Simulation summary

Task: estimate the r2SCAN meta-GGA result for SrTiN₂ (space group P4/nmm).
Answer: root-mean-square displacement of strontium along the c axis at 298 K 0.079 angstrom, √⟨u_⊥c²⟩ of Sr at 298 K 0.083 angstrom, root-mean-square displacement of titanium along the c axis at 298 K 0.059 angstrom, √⟨u_⊥c²⟩ of Ti at 298 K 0.059 angstrom, root-mean-square displacement of nitrogen along the c axis at 298 K 0.089 angstrom and √⟨u_⊥c²⟩ of N at 298 K 0.079 angstrom

Q: What does r²SCAN + SOC give for holes in Ba3BiN (space group P63/mmc) (remark: The undoped crystal's own electrons and holes change the coefficient by 10 μV/K or more up to 10¹⁸ per cm³ at 900 K, and the second set's often at heavier doping and lower temperature too. Those values hang on the gap, and on giving electrons and holes the same relaxation time. r2SCAN usually makes a gap too narrow. HSE06 gives these bands a gap of 0.99 eV)?
A: The thermoelectric power (TEP) at room temperature with doping of 1e+18 per cubic centimetre is 369 uV/K, the thermoelectric power (TEP) at room temperature with doping of 1e+19 per cubic centimetre is 187 uV/K, the thermoelectric power (TEP) at room temperature with doping of 1e+20 per cubic centimetre is 63 uV/K and the thermoelectric power (TEP) at room temperature with doping of 1e+21 per cubic centimetre is 27 uV/K.

Q: What does r2SCAN meta-GGA give for CaMg3Si4O12 (space group C2) (at 300 K)?
A: The frequency at which the normalised accumulated lattice thermal conductivity reaches 50% is 90 cm-1 and the frequency at which the normalised accumulated lattice thermal conductivity reaches 90% is 283 cm-1.

Q: What does r2SCAN meta-GGA give for Sr₂Ag₂TeSeF₂ (space group P4mm) (remark: signs depend on the cell's orientation)?
A: The bare electronic contribution to r13 is -0.32 pm/V, the bare electronic contribution to r33 is -0.46 pm/V and the bare electronic contribution to r51 is -0.41 pm/V.